Calculated properties

[transition-state theory on PBEsol with r2SCAN+rVV10's prefactor] a single Cu adatom on Cu(111) with Bi in a quarter of its top layer (remark: not checked against measurements; the added element's arrangement is assumed; the prefactor is assumed, and may be tenfold off): single-path rate of place exchange between adatom and surface atom at 25 °C = 0.22 s⁻¹, single-path rate of place exchange between adatom and surface atom at 100 °C = 90 s⁻¹, single-path rate of place exchange between adatom and surface atom at 250 °C = 86000 s⁻¹, single-path rate of place exchange between adatom and surface atom at 400 °C = 3.8e+06 s⁻¹
[r2SCAN+rVV10 on rescaled rev-vdW-DF2 geometries] Ge_Al in RuAl(110) (Al/Ru-terminated, site depth 2.1 Å) (remark: the same calculation in rev-vdW-DF2 missed its lab check on pure metals; the slab may have a lower magnetic state): formation energy of substitutional Ge on the Al site (referenced to the elemental solids) = 0.52 eV, segregation energy relative to the equivalent site 4.2 Å below the surface (negative if this site is favored) = 0.05 eV
[HSE06 (partly with r2SCAN force constants) + T-matrix and Boltzmann transport] 3C-CSi (space group F-43m), Ca at the Si position, q = -1, 1 unpaired spin, without phonon-carrier scattering (remark: the same calculation in r2SCAN missed its lab check on dopants that give free carriers; the defect's scattering is probably a little low; leaves out scattering by the defect's spin or reorientation; may not be converged in the phonon mesh; rough, as it's largely extrapolated to long waves; from a small supercell, whose images affect the defect strongly): phonon heat conductivity for 1 × 10²¹ defects per cubic centimeter at 300 K = 85.8 W/mK
[DFT (PBEsol)] H-terminated Si(001)-(2×1), band of the rock of SiH2 bonded to two Si (mixed with the rock of GeH2 bonded to two Si; one mode per cell) at the reacting site before the step H* + H* → H2(g) (with one atom from each of two neighbouring top atoms that aren't dimerised (SiH-H and GeH-H); each site atom also has an outer H), A_cell = 2.4 nm² (remark: not checked against measurements; less sure, as it couples to atoms that were held; rough, from few k-points): in-plane IR intensity per cell (x + y) = 3.7 km/mol
[ωB97M(2) with measured sublimation enthalpies and rev-vdW-DF2's formation energy of the solid] reaction 3 Ni(CH2CHCH2)Cp(g) + 1/2 [AlCl3]2(g) + 9/10 H2(g) → Ni3Al(s) + 24/5 CpH(g) + 3 HCl(g) (remark: the same calculation in ωB97M-V missed its lab check): 298 K reaction enthalpy = 5.33 eV
[LC-ωPBE-D3(BJ)/SMD//B3LYP-D4] the aqueous cleavage of the Si-N bond of SiH2(NH2)-NHSiH3 (a cluster model of hydrogen-rich nitride or polysilazane) by HF, 3 further explicit waters, etchant at 1 mol/L, associative path (remark: this method missed its lab check): ΔG(separated reactants → reactant complex) at 25 °C = 6.6 kJ/mol, first transition-state free energy referenced to the reactants at infinite separation (silicon–fluorine bond formation, 25 °C) = 15.2 kJ/mol, ΔG for forming the first intermediate, an adduct, from the separate reactants at 25 °C = -42.0 kJ/mol, relative free energy ΔG of transition state 2 (Si–O bond making accompanied by 2 H transfers) at 25 °C with the separated reactants taken as zero = 16.4 kJ/mol, G_rel of intermediate 2 (adduct, 25 °C, reference: reactants at infinite separation) = -47.5 kJ/mol, ΔG(separated reactants → product complex) at 25 °C = -69.0 kJ/mol
[r2SCAN+rVV10//rev-vdW-DF2] CCCHCO(ads) → CHCO(ads) + C2(ads) on W(110) (remark: the same calculation in rev-vdW-DF2 missed its lab check): forward barrier E_a,fwd, referenced to the adsorbed reactant = 0.74 eV
[DFT (r2SCAN)] GaInO4Zn (space group P2/m), Co at the Ga position, ordered cation arrangement, net magnetization 4 μB (q = 0), 3 μB (q = -1) (remark: such values missed their lab check): spectral width of the emission at T = 0 K (h⁺ capture, initial q = -1) = 0.43 eV
[detailed balance with unit sticking on RPBE//rev-vdW-DF2] NHNH* on N/Ti-terminated TiN(100) (remark: the same calculation in rev-vdW-DF2 missed its lab check on binding energies): common logarithm of the desorption rate coefficient k_des in s⁻¹ at 200 °C = 3.8, common logarithm of the desorption rate coefficient k_des in s⁻¹ at 300 °C = 6.0, common logarithm of the desorption rate coefficient k_des in s⁻¹ at 400 °C = 7.6
[r2SCAN + Boltzmann transport with a constant mean free path] C14 Laves phase KAu2 (space group P63/mmc), r2SCAN structure (remark: this method missed its lab check): weak-field ordinary Hall coefficient at 295 K with the magnetic field along the a axis = -0.719 ×10⁻¹⁰ m³/C, R_H (ordinary, B → 0, B ∥ c, T = 295 K, negative if electron-like) = -5.10 ×10⁻¹⁰ m³/C, orientationally averaged weak-field ordinary Hall coefficient at 295 K = -2.18 ×10⁻¹⁰ m³/C
[r2SCAN-D4//ωB97X-D3(BJ)] ionizing electron–Sr(OH)2 collision in the gas phase that yields the Sr(OH) cation, a neutral OH fragment and 2 free electrons (remark: not checked against measurements): thermochemical reaction threshold ΔE(0 K) = 9.37 eV
[r2SCAN with HSE06 band edges + a hydrogenic model with r2SCAN's band mass] zinc-blende CdS, In at the Cd position, growth conditions chosen to minimise the dopant's formation energy, chemical potentials of 0 eV (In) and -0.21 eV (Cd) referenced to the elements (remark: not checked against measurements): defect formation energy ΔH_D,q (q = 0, E_F = E_V) = 0.38 eV